Formula & Space group & Functional & Remark & Energy relative to the composition-weighted average of CsTaP$_{2}$O$_{8}$ and CsTaAs$_{2}$O$_{8}$ in their C2/m forms [meV/atom] \\
\hline
CsTaAsPO$_{8}$ & Cm, no. 8 & DFT (PBEsol) & doubtful: the cell and its end members may not have kept one structure & 4.856 \\